isolated slab with 5 metal-atom layers built from bulk P42/nmc Hf0.5Zr0.5O2 in the (101) orientation, indexed on a 3.6 × 3.6 × 5.2 Å cell, Hf and Zr in alternate planes, with 1 HF taken up on each face per 45 Å² cell by LDA on r2SCAN+rVV10 geometries (remark: not checked against measurements) -> surface energy γ (mean of both faces, relative to the crystal and free HF at 0 K) 0.54 J/m2, energy with respect to the bulk monoclinic (P21/c) phase and isolated HF at 0 K 237.1 meV per cation, polymorph energy of the bulk from which the slab was cut, measured from the monoclinic (P21/c) bulk 84.7 meV per cation, average adsorption energy E_ads per HF molecule, referenced to the clean slab (negative if favourable) -2.539 eV
free-standing (111) slab of monoclinic (P21/c) HfO2 with 5 cation layers, at +1.5% biaxial strain, bare by r2SCAN on r2SCAN+rVV10 geometries (remark: not checked against measurements) -> surface energy γ (mean of both faces, relative to the equally strained crystal) 1.55 J/m2, ΔE vs. unstrained bulk m-phase (P21/c) 492.8 meV per cation, energy of the bulk counterpart under the same strain above the strain-free bulk P21/c phase 9.9 meV per cation, absolute value of the vacuum-level discontinuity across the film 0.00 eV
isolated slab with 6 metal-atom layers built from bulk antipolar Pbca ZrO2 in the (100) orientation, indexed on a 10.1 × 5.3 × 5.1 Å cell, with 1 × (3 O replaced by 2 N) on each face per 27 Å² cell by r2SCAN+rVV10 (remark: not checked against measurements) -> surface energy γ (mean of both faces, relative to the crystal and free NH3 and H2O at 0 K) 5.14 J/m2, excess energy over the bulk monoclinic (P21/c) polymorph and free NH3 and H2O molecules at 0 K 1451.6 meV per cation, polymorph energy of the bulk from which the slab was cut, measured from the monoclinic (P21/c) bulk 21.0 meV per cation, formation energy from the clean slab per 2 N substituted for 3 O (NH3 consumed, H2O released, negative if exothermic) 5.046 eV, absolute value of the vacuum-level discontinuity across the film 0.00 eV, ionization energy shift with respect to the bare film (referenced to the bulk band edge, average of both faces) -1.64 eV
(11-20) slab in vacuum with 10 cation layers cleaved from bulk wurtzite AlN (space group P6_3mc), with 1 NH3 taken up on each face per 27 Å² cell by one-shot HSE06 on r2SCAN+rVV10 orbitals and geometries (remark: not checked against measurements) -> surface energy γ (mean of both faces, relative to the crystal and free NH3 at 0 K) 1.35 J/m2, E − E(bulk P63mc wurtzite + free NH3) at 0 K 225.6 meV per cation, average adsorption energy E_ads per NH3 molecule, referenced to the clean slab (negative if favourable) -1.831 eV